Compound	Symmetry	Functional	Energy of mixing from KNbO3 and RbNbO3 in the R3m structure [meV/atom]
K2 Nb3 O9 Rb1	P3m1	DFT-HSE06	2.369